Simulation summary

Calculations on thermal atomic layer deposition of CoAl on the Al/Co-terminated CoAl(110) surface using cobalt acetylacetonate (Co(acac)2) followed by Al(CH3)2Cl and then H2 (doses: 10 Pa for 2 s then 100 Pa for 10 s then 100 Pa for 10 s, with 5 s purges, acac: acetylacetonate) with a mean-field microkinetic model on r2SCAN+rVV10//rev-vdW-DF2 (worse than guessing on published processes) (remark: this model missed its lab check; the model has no sink for the precursor's carbon, so any that stays limits growth; the precursor may be bound too weakly, as this method favours another spin; the slab's lower magnetic state isn't used; no growth of CoAl; that may be false, as this functional puts deposition too far uphill; not yet steady) yield a net Al growth per cycle (300 °C) of 0.013 atoms/nm² and a net Co growth per cycle (300 °C) of 0.013 atoms/nm².

With PBEsol on rescaled r2SCAN geometries, we obtain for a suspended (0001)-oriented film, 1.75 nm in thickness, of molybdenum monophosphide (MoP) (P-6m2) (11 atomic layers, Mo-terminated on both sides, ordered N adlayer of 5.5 atoms/nm² on the top surface) (remark: not checked against measurements) an adsorption energy per N atom (against ½ N2, negative if bound, without zero-point energy) of -2.05 eV.

With PBEsol + Landauer transport, we obtain for the CsCl-type NiAl Σ3 (112)[1-10] symmetric tilt boundary with Sn replacing Al (2.49 solutes per nm² of boundary) (remark: the same calculation in r2SCAN missed its lab check on pure metals' clean boundaries; may not be converged) a specific resistance added to the clean boundary's of 0.033 fΩ m², a specific resistance of 0.314 fΩ m², a mean electron reflection probability of 24.8 % and a Landauer conductance per area of 0.7897 ×10¹⁵ S/m².

With CCSD(T)//ωB97X-D3(BJ), we obtain for the gas-phase ion-pair formation e⁻ + BCl(NEtMe) → BCl⁻ + NEtMe⁺ (rearranged) + e⁻ (remark: not checked against measurements) a thermochemical threshold energy at 0 K of 8.89 eV.

Calculations on the Ge-vacancy pair (Ge_Si–V_Si) in β-trisilicon tetranitride (charge -1, spin 1/2, about C1 symmetry, nucleus: Ge with 4 N at 1.80 to 1.87 Å, part of the defect, 3.73 Å from the atom with the most spin) with PBEsol on HSE06 geometries (remark: the isotropic part lacks core polarization) yield an isotropic ⁷³Ge hyperfine coupling a of 0.01 MHz and an axial ⁷³Ge hyperfine coupling b (A∥ = a + 2b) of -0.04 MHz.

Calculations on the complex formed between HfI4 and Si(OCH3)(OSiH3)3 in the gas phase before they react to yield Hf(CH3O)I3 and SiI(OSiH3)3 (singlet; second reactant: a molecular model of a methoxy group; surface modeled: silica) with r2SCAN-D4//ωB97X-D3(BJ) (remark: not checked against measurements) yield an enthalpy at 298 K relative to the separated reactants of -71.2 kJ/mol.

With rev-vdW-DF2, we obtain for the reaction Ir(cod)(Cp)* → Ir(cyclo[CCH2CH2CHCHCH2CH2CH])(Cp)* + H* on Ir(111) (cod: 1,5-cyclooctadiene) (remark: this method puts whole depositions too far uphill) a reaction energy (each species adsorbed separately) of -2.67 eV.

With r2SCAN+rVV10, we obtain for the reaction SiH3CH3(g) → SiH3* + CH3* (dissociative adsorption) at the two atoms of one dimer (bare Si and bare Si) on H-terminated Si(001)-(2×1) except at the reaction site (slab model with a 2.36 nm² lateral cell) (remark: this method missed its lab check on barriers) an activation barrier (from the adsorbed state) of 1.27 eV, a transition-state energy (relative to the separated reactants) of 0.79 eV, a reverse barrier of 3.16 eV and an overall barrier (largest rise from any state to a later one) of 1.27 eV.

Calculations on an O atom (neighbours Zn at 1.94 Å (which has 4 O), Zn at 1.94 Å (4 O), Zn at 1.99 Å (4 O), In at 2.35 Å (6 O); 2.37 Å from the defect) with the most spin in its sphere at interstitial H (charge 0; as H on metal; nearest metals Zn at 1.8 Å, Zn at 2.0 Å, In at 2.2 Å, Zn at 3.1 Å and Zn at 3.1 Å) in amorphous In-Zn mixed oxide with a molar In-to-Zn ratio of 1:2 with HSE06 on r2SCAN geometries (remark: a learned potential made the glass; the structure isn't a minimum in HSE06; this form is never the stable one in HSE06) yield an isotropic ¹⁷O hyperfine coupling of -31.0 MHz, a principal ¹⁷O hyperfine value (smallest in size) of 7.0 MHz, a principal ¹⁷O hyperfine value (middle in size) of 7.0 MHz and a principal ¹⁷O hyperfine value (largest in size) of -106 MHz.

Calculations on the reaction Ir(CH3C(O)CHC(CH2)O)(CO)2* → Ir(CO)2* + CH3C(O)CHC(CH2)O* on Al/Ir-terminated IrAl(110) with RPBE//rev-vdW-DF2 yield an activation barrier from the adsorbed reactant of 0.80 eV.

With r2SCAN+rVV10, we obtain for the reaction O-H* + MoO2Cl2 → O-MoO2Cl* + HCl at a full inhibitor layer of benzenethiol (bound by PhSH + OH* → C6H5S* + H2O; 2.7 per nm²), less one molecule per cell, on a-Al2O3 slab with 7.2 surface OH per nm² (1.11 nm² of surface per supercell) (remark: one patch of a glass that a learned potential made; the slab has a lower form) a reacting H-Cl distance at the transition state of 1.43 Å, a reacting Mo-O distance at the transition state of 1.96 Å, a reacting O-H distance at the transition state of 1.40 Å and a reacting Mo-Cl distance at the transition state of 2.87 Å.

Calculations on the ligand transfer O* + PCl3 → O-PCl2* + Cl*, which hands Cl to a top Zn atom (originally bonded to 3 O) on bare (10-10) face of hexagonal wurtzite ZnO (periodic surface cell, 1.34 nm² in area) with r2SCAN+rVV10 (remark: not checked against measurements; a lower path may exist; no saddle was found) yield an activation barrier (from the start of the path) of 0.00 eV.

With r2SCAN meta-GGA, we obtain for a Ga atom (bonded to 4 O; 3.84 Å from the defect) at an O vacancy (charge +2; the missing O was bonded to 1 In and 2 Ga; nearest metals Ga at 2.1 Å, In at 2.1 Å, Ga at 2.2 Å, Ga at 2.6 Å and Ga at 3.4 Å) in amorphous In-Ga mixed oxide with a molar In-to-Ga ratio of 1:2 (remark: not checked against measurements; a learned potential made the glass; includes a lasting rearrangement of the glass; without the cell's charged background, about 0.2 eV higher per unit of positive charge; with the core hole its sign may differ) an initial-state Ga 1s binding-energy shift (relative to its element's mean in the defect-free film) of 0.04 eV and an initial-state Ga 1s binding-energy shift (relative to the same atom without the defect) of -0.06 eV.

With rev-vdW-DF2, we obtain for subsurface interstitial O under the Si-terminated TaSi2(10-12) surface (1.0 O atoms/nm², most stable site up to 2.15 Å deep) (remark: this method missed its lab check on pure metals) an absorption energy (O taken from gaseous H2O minus H2, negative if exothermic) of 0.78 eV and an energy relative to O on the surface of 2.34 eV.

Calculations on a suspended (110)-oriented film, 2.83 nm in thickness, of copper dialuminide (CuAl2) (I4/mcm) (slab of 27 atomic layers cleaved to leave Al 0.77 Å above the underlying Cu plane on each face) with PBEsol on rescaled r2SCAN geometries yield a density of states at the Fermi level of 0.363 states/(eV atom).

With DLPNO-CCSD(T)/CBS//B3LYP-D4 plus ωB97M-V/SMD solvation, we obtain for aqueous-phase silicon–oxygen bond cleavage by HF in hydrogen silsesquioxane modeled as the SiH3–OSiH3 cluster (3 extra explicit H2O, [etchant] = 1 M, associative pathway) (remark: this method missed its lab check) a Gibbs energy barrier at 25 °C (largest rise from the reactants or any minimum reached first) of 64.6 kJ/mol and a log10 of the Eyring rate per bond in s⁻¹ (25 °C, 1 mol/L of etchant) of 1.5.

With HSE06 ΔSCF on r2SCAN geometries, we obtain for an O atom (neighbours Zn at 1.90 Å (which has 4 O), Zn at 1.97 Å (5 O), In at 2.11 Å (6 O), Zn at 2.26 Å (5 O)) in InGaZnO4 with an amorphous structure (sample 3, generated by quenching, no defect introduced) (remark: not checked against measurements; a learned potential made the glass) a core-level O 1s binding-energy shift (relative to its element's mean in the defect-free film) of -0.81 eV.

With r2SCAN meta-GGA, we obtain for an O atom (bonded to 2 Ga and 1 Zn; 2.86 Å from the defect) at an O vacancy holding one H (charge -1; as H on metal; the missing O was bonded to 2 Ga and 2 Zn; nearest metals Ga at 1.5 Å, Ga at 1.6 Å, Zn at 1.9 Å, Zn at 2.4 Å and Zn at 2.9 Å) in amorphous Ga-Zn oxide (Ga:Zn = 1:1) (remark: not checked against measurements; a learned potential made the glass; metals trap two of the electrons, and in HSE06 such forms are almost never as stable as charge +1; without the cell's charged background, about 0.2 eV higher per unit of positive charge; with the core hole its sign may differ) an initial-state O 1s binding-energy shift (relative to its element's mean in the defect-free film) of -0.21 eV and an initial-state O 1s binding-energy shift (relative to the same atom without the defect) of -0.06 eV.

With harmonic transition-state theory on r2SCAN+rVV10//rev-vdW-DF2, we obtain for *NHN → *N2 + *H over Cu(111) (remark: the same calculation in rev-vdW-DF2 missed its lab check on barriers; the saddle is mainly another motion than the bond's breaking) a log10 of the forward rate constant in s⁻¹ (200 °C) of 9.3, a log10 of the forward rate constant in s⁻¹ (300 °C) of 10.1, a log10 of the forward rate constant in s⁻¹ (400 °C) of 10.6 and a log10 of the backward rate constant in s⁻¹ (300 °C, per site at unit coverages) of -6.6.

With r2SCAN meta-GGA, we obtain for vacancy-mediated Co diffusion in ruthenium metal (Ru) (P6_3/mmc) (occupying the Ru lattice site, associated with a missing Ru atom) (remark: this method missed its lab check on differences between solutes) an activation energy of diffusion with equilibrium vacancies of 4.71 eV and an activation energy of diffusion at a fixed vacancy concentration of 1.89 eV.

Calculations on the asymmetric 48.9° grain boundary (1 -4 0)/(-10 -2 7) (Σ51) in CsCl-type ScAl with LAK + Landauer transport (remark: the same calculation in r2SCAN missed its lab check on pure metals' clean boundaries; a lower structure may exist; may depend on the cell's size) yield a specific resistance of 4.31 fΩ m², a mean electron reflection probability (incident from the (1 -4 0) grain) of 61.5 %, a mean electron reflection probability (incident from the (-10 -2 7) grain) of 62.0 % and a Landauer conductance per area of 0.1430 ×10¹⁵ S/m².

Calculations on Al2CaSi2 (P-3m1) (crystal structure from r2SCAN) with LAK + Boltzmann transport with a constant mean free path (remark: the same calculation in r2SCAN missed its lab check; its Fermi surface is small, so slight doping could change this greatly; a component's sign depends on the scattering that is assumed; may not be converged; so anisotropic that a polycrystal's value can lie far from the mean) yield an ordinary weak-field Hall coefficient at 295 K (negative if electron-like) (field along a) of -60.2 ×10⁻¹⁰ m³/C, an ordinary weak-field Hall coefficient at 295 K (negative if electron-like) (field along c) of -73.4 ×10⁻¹⁰ m³/C and an ordinary weak-field Hall coefficient at 295 K (negative if electron-like) (averaged over directions) of -64.6 ×10⁻¹⁰ m³/C.

Calculations on sulfur at the coincidence-lattice interface of molybdenum (110) with the nitrogen-terminated (111) face of TiN (one impurity atom per 0.98 nm², near-coincidence match of 14:13 surface cells, in-plane rotation 0.8°, misfit accommodated by straining TiN 0.2% and -2.7%) with r2SCAN meta-GGA (remark: not checked against measurements; an idealized interface, with no sites tried inside the TiN) yield a segregation energy from a substitutional site in bulk Mo (negative if bound) (most stable site) of -1.03 eV.

Calculations on the reaction Ni(dmap)2* → Ni(CH3N(CH3)CH2C(CH3)O)(dmap)* + H* on Ni-terminated δ-Ni2Si(100) (axes b < a < c) (dmap: 1-dimethylamino-2-propoxide) with harmonic transition-state theory on r2SCAN+rVV10//rev-vdW-DF2 (remark: the same calculation in rev-vdW-DF2 missed its lab check on barriers; the barrier may be too low, as DFT didn't follow the whole path) yield a log10 of the forward rate constant in s⁻¹ (200 °C) of 2.8, a log10 of the forward rate constant in s⁻¹ (300 °C) of 4.6, a log10 of the forward rate constant in s⁻¹ (400 °C) of 5.9, a log10 of the backward rate constant in s⁻¹ (300 °C, per site at unit coverages) of -2.2 and a log10 of the reaction probability per collision from the gas (300 °C) of 0.0.

Calculations on an H atom (neighbours Zn at 1.66 Å (which has 3 O), Zn at 1.78 Å (3 O), Zn at 2.01 Å (2 O); nearest O at 2.77 and 2.79 Å) at an O vacancy holding one H (charge -1; as H on metal; the missing O was bonded to 1 Ga and 3 Zn; nearest metals Zn at 1.4 Å, Zn at 1.9 Å, Zn at 2.0 Å, Ga at 2.3 Å and Zn at 3.3 Å) in amorphous Ga-Zn mixed oxide with a molar Ga-to-Zn ratio of 1:5 with HSE06 on r2SCAN geometries (remark: such values missed their lab check, which had only other elements; a learned potential made the glass; it may ionize in a larger cell; metals trap two of the electrons, and in HSE06 such forms are almost never as stable as charge +1) yield a quadrupole coupling C_Q of ²H of 0.055 MHz and a field-gradient asymmetry η of 0.53.

Calculations on the gas-phase reaction PMe2 → PMe + Me with r2SCAN-D4//PBE0-D3(BJ) yield a bond dissociation enthalpy at 298 K of 269.3 kJ/mol.

Calculations on B bound to the Si vacancy in nickel monosilicide (NiSi) (Pnma) with r2SCAN meta-GGA (remark: not checked against measurements) yield a log10 of the vacancies per host atom needed to trap half of the B (100 °C) of -33.9, a log10 of the vacancies per host atom needed to trap half of the B (400 °C) of -19.1 and a log10 of the vacancies per host atom needed to trap half of the B (800 °C) of -12.3.

With ωB97M-V//ωB97X-D3(BJ), we obtain for the gas-phase dissociative electron attachment e⁻ + Rh(C5Me5) → Rh⁻ + C5Me5 (remark: not checked against measurements; an atom's spin-orbit lowering may be too small) a thermochemical threshold energy at 0 K of 2.05 eV.

With r2SCAN+rVV10, we obtain for AlN (wurtzite), Sc content 25% of all cation sites, Sc in alternate (0001) layers only (Al36Sc12N48 periodic cell, no epitaxial constraint, relaxed lattice) a density of 3.349 g/cm³, an effective polar phonon frequency (perpendicular to c) of 624 cm-1 and an effective polar phonon frequency (along c) of 549 cm-1.

With B2GP-PLYP-D3(BJ)//ωB97X-D3(BJ), we obtain for the gas-phase dissociative ionization e⁻ + AlCl(OtBu) → Al(OtBu)⁺ + Cl + 2 e⁻ (remark: not checked against measurements) a thermochemical threshold energy at 0 K of 11.37 eV.

With ωB97M-V/SMD//B3LYP-D4, we obtain for the second intermediate in the aqueous cleavage of the B-O bond of B(OH)2-OSi(OH)3 (a cluster model of borosilicate glass) by H3PO4 with H3O⁺ (3 further explicit waters, etchant at 1 mol/L, its parts already together, associative path; at this point: adduct) a B-O Wiberg bond order (bond to the leaving group) of 0.52, an intrinsic atomic orbital charge on the central B of 0.90 e and an intrinsic atomic orbital charge on the leaving O of -0.76 e.

Calculations on a Si interstitial in carbon (C) (Fd-3m) (charge state 0, 2 unpaired spins) with GGA-PBEsol (remark: from a small supercell, whose images affect the defect strongly) yield an on-site force constant of Si (softest direction) of 40.0 eV/Å², an on-site force constant of Si (intermediate direction) of 47.0 eV/Å² and an on-site force constant of Si (stiffest direction) of 54.9 eV/Å².